Simulation summary

Formula; Symmetry; System; Method; Remark; Result
C2 Si1 Ti3; No. 194; tin-on-titanium substitution, lowest-energy inequivalent site; PBEsol on r2SCAN geometries; not checked against measurements; Sn impurity formation energy, referenced to bulk Sn and bulk Ti 4.83 eV
Ti2CN; I41/amd; Ir on Ti's site, an ordered alloy; r²SCAN; not checked against measurements; Ir impurity formation energy, referenced to bulk Ir and bulk Ti 5.26 eV
amorphous SiO_x network with stoichiometry x = 1.75 (represented by Si40O70); -; one N2 molecule, most favorable site in one cell, center to nearest glass atom 3.05 Å before insertion, shortest contact after insertion 3.08 Å for N–O; rev-vdW-DF2 on r2SCAN+rVV10 geometries; "not checked against measurements; the glass is a bond-switching model"; incorporation energy relative to the isolated gas species (negative if bound) -0.22 eV
titanium silicide (Ti5Si3); No. 193; interstitial niobium; RPBE on r2SCAN geometries; "not checked against measurements; it pushes an atom of Ti off its site"; dissolution energy of Nb, referenced to bulk Nb 2.79 eV
an extra Na atom in amorphous Ru46W28N26; -; relaxed from the largest voids, mean over sites; PBEsol on r2SCAN geometries; "not checked against measurements; a learned potential made the glass; the glass settled further at some sites"; E_sol (ref. bulk Na) 0.69 eV
tantalum nitride (TaN); No. 189; Ar bound to the Ta vacancy, Ar–vacancy complex on the most favourable inequivalent Ta site, first shell 3 N and 1 Ta, with vacancy formation, Ar drawn from the gas phase, Ta reservoir the pure element; RPBE on rescaled r2SCAN geometries; not checked against measurements; "solution energy without ZPE correction 8.92 eV; E_sol incl. r2SCAN ZPE 8.98 eV"
non-crystalline Y2O3; -; one He atom, most favorable site in one cell, center to nearest glass atom 2.35 Å before insertion, shortest contact after insertion 2.45 Å for He–Y; rev-vdW-DF2 on r2SCAN+rVV10 geometries; "not checked against measurements; a learned potential made the glass"; incorporation energy relative to the isolated gas species (negative if bound) 0.31 eV
titanium silicide (TiSi2); No. 63; interstitial niobium; RPBE on r2SCAN geometries; "not checked against measurements; it pushes an atom of Ti off its site"; dissolution energy of Nb, referenced to bulk Nb 4.03 eV
Nb-Al compound NbAl3; No. 139; gold-on-aluminum substitution, lowest-energy inequivalent site, rich limits bounded by the elemental phases or spontaneous vacancy formation, competing compounds not considered; r²SCAN; not checked against measurements; "solution energy of Au under Nb-rich conditions, relative to bulk Au -0.24 eV; solution energy of Au under Al-rich conditions, relative to bulk Au 0.40 eV"
tantalum nitride (Ta5N6); No. 193; platinum-on-nitrogen substitution; PBEsol on r2SCAN geometries; not checked against measurements; defect formation energy of dissolved Pt, chemical potentials set by bulk Pt and N2 4.20 eV
tungsten silicide (WSi2); No. 139; C bound to the W vacancy, C with 5 Si neighbors, incl. vacancy formation, μ_C from diamond, μ_W from pure W; PBEsol on rescaled r2SCAN geometries; "not checked against measurements; vacancy energies converge slowly with the cell's size in this crystal"; solution energy without ZPE correction 5.92 eV
IrO2; P42/mnm; Pd on O's site, rich limits set by the pure elements or spontaneous vacancies, ignoring other compounds; r²SCAN; not checked against measurements; "solution energy of Pd under Ir-rich conditions, relative to bulk Pd 4.85 eV; solution energy of Pd under O-rich conditions, relative to bulk Pd 6.28 eV"
ruthenium silicide (RuSi); No. 221; vanadium-on-ruthenium substitution; RPBE on r2SCAN geometries; "not checked against measurements; the lone guest isn't fully relaxed"; V impurity formation energy, referenced to bulk V and bulk Ru 1.01 eV
interstitial metal atom, Au, in a-SiN:H with hydrogen concentration of 20 at.%; -; q = 0, average of the lowest-energy sites of the cells; r2SCAN+rVV10 on r2SCAN geometries; "not checked against measurements; the glass is a bond-switching model; the guest binds to a flaw of the glass in some cells"; "E_sol (ref. bulk Au) 2.01 eV; solution energy relative to a free gold atom -1.81 eV"
chromium interstitial in hydrogenated SiCN glass, 39 at.% hydrogen; -; q = 0, average of the lowest-energy sites of the cells; PBEsol on r2SCAN geometries; "not checked against measurements; the glass is a bond-switching model"; "E_sol (ref. bulk Cr) 2.52 eV; solution energy relative to a free chromium atom -2.22 eV"
Co_i in amorphous GeS2; -; charge state -1, E_F at midgap, averaged over the lowest-energy site of each cell; r2SCAN+rVV10 on r2SCAN geometries; "not checked against measurements; a learned potential made the glass; the guest binds to a flaw of the glass in some cells"; "E_sol (ref. bulk Co) -0.15 eV; solution energy relative to a free cobalt atom -5.05 eV"
an extra Mo atom in amorphous SiO2 of ordinary density, built by bond switching; -; charge +3, Fermi level at mid-gap, mean over cells' lowest sites; r²SCAN; "not checked against measurements; the glass is a bond-switching model"; "E_sol (ref. bulk Mo) 8.35 eV; solution energy relative to a free molybdenum atom 2.73 eV"
rhodium silicide (RhSi); No. 62; ruthenium-on-silicon substitution, chemical potentials bounded by the elemental phases or spontaneous vacancy formation, competing compounds not considered; r²SCAN; not checked against measurements; "solution energy of Ru under Rh-rich conditions, relative to bulk Ru 2.26 eV; solution energy of Ru under Si-rich conditions, relative to bulk Ru 3.96 eV"
non-crystalline La2Si2O7; -; one triplet O2 molecule, lowest-energy solute site in one amorphous cell, centred 1.63 Å from the nearest atom of the solute-free host, minimum solute–host separation r(O–O) = 2.64 Å; rev-vdW-DF2 on r2SCAN+rVV10 geometries; "not checked against measurements; a learned potential made the glass; bonds of the glass change; the search can miss sites where the gas takes an electron or reacts"; incorporation energy relative to the isolated gas species (negative if bound) 0.57 eV
ruthenium oxide (RuO2); No. 136; interstitial phosphorus, lowest-energy site, P coordinated by 3 O, host Ru atoms relaxed off their lattice sites, P2(g) reference; PBEsol on rescaled r2SCAN geometries; "not checked against measurements; run without spin, though r2SCAN would give the crystal moments"; "solution energy without ZPE correction -0.76 eV; E_sol incl. r2SCAN ZPE -0.66 eV"
non-crystalline GeSe2; -; one triplet O2 molecule, most favorable site in one cell, center to nearest glass atom 3.42 Å before insertion, shortest contact after insertion 3.30 Å for O–Se; PBE0-D3(BJ) on r2SCAN+rVV10 geometries; "not checked against measurements; a learned potential made the glass; the search can miss sites where the gas takes an electron or reacts"; incorporation energy relative to the isolated gas species (negative if bound) -0.19 eV
non-crystalline GeS2; -; one Ne atom, most favorable site in one cell, center to nearest glass atom 3.22 Å before insertion, shortest contact after insertion 3.23 Å for Ne–S; rev-vdW-DF2 on r2SCAN+rVV10 geometries; "not checked against measurements; a learned potential made the glass; a lower site may be missing"; incorporation energy relative to the isolated gas species (negative if bound) -0.09 eV
extra Ag atom in borosilicate glass with four B to 15 Si; -; charge state -1, E_F at midgap, averaged over the lowest-energy site of each cell; PBEsol on r2SCAN geometries; "not checked against measurements; the glass is a bond-switching model"; "E_sol (ref. bulk Ag) 4.27 eV; solution energy relative to a free silver atom 1.18 eV"
HfB2; P6/mmm; Cl trapped at a vacancy of B, Cl next to 1 B, including the vacancy's formation, Cl taken from Cl2 gas, removed B referred to the pure element; r2SCAN+rVV10 on rescaled r2SCAN geometries; not checked against measurements; "solution energy without ZPE correction 8.95 eV; E_sol incl. r2SCAN ZPE 9.00 eV"
titanium silicide (TiSi); No. 62; Br bound to the Ti vacancy, Br coordinated by 4 Si + 4 Ti, Si host atoms displaced from ideal positions, incl. vacancy formation energy, references: gaseous Br2 for Br, pure Ti for the removed atom; RPBE on rescaled r2SCAN geometries; not checked against measurements; "solution energy without ZPE correction 5.20 eV; E_sol incl. r2SCAN ZPE 5.22 eV"
Co; No. 225; interstitial sulfur, ferromagnetic, energetically preferred site, S with 6 Co neighbors, S referenced to gas-phase S2; PBEsol on rescaled RPBE geometries; not checked against measurements; "solution energy without ZPE correction 0.68 eV; dissolution energy with RPBE zero-point correction 0.73 eV"
zirconium boride (ZrB2); No. 191; gold-on-zirconium substitution; PBEsol on r2SCAN geometries; "not checked against measurements; may not be converged with the cell's size"; Au impurity formation energy, referenced to bulk Au and bulk Zr 6.61 eV
molybdenum carbide (MoC); No. 187; yttrium-on-molybdenum substitution; RPBE on r2SCAN geometries; not checked against measurements; Y impurity formation energy, referenced to bulk Y and bulk Mo 3.38 eV
Ru-Al compound Ru2Al3; No. 139; B bound to the Al vacancy, B–vacancy complex on the most favourable inequivalent Al site, first shell 4 Ru and 1 Al, with vacancy formation, B drawn from solid α-rhombohedral B, Al reservoir the pure element; r²SCAN; not checked against measurements; solution energy without ZPE correction 1.37 eV
iridium silicide (IrSi); No. 62; interstitial antimony; optB86b-vdW on r2SCAN geometries; "not checked against measurements; it pushes an atom of Si off its site"; dissolution energy of Sb, referenced to bulk Sb 2.86 eV
an extra Rh atom in amorphous Ta36Si14N50; -; relaxed from the largest voids, mean over sites; PBEsol on r2SCAN geometries; "not checked against measurements; a learned potential made the glass; the glass settled further at some sites; an estimate, as the glass settled further at some sites"; E_sol (ref. bulk Rh) -0.17 eV
Ti_i in amorphous AlN; -; charge state +2, E_F at midgap, averaged over the lowest-energy site of each cell; HSE06 on r2SCAN geometries; "not checked against measurements; a learned potential made the glass"; solution energy relative to a free titanium atom -4.34 eV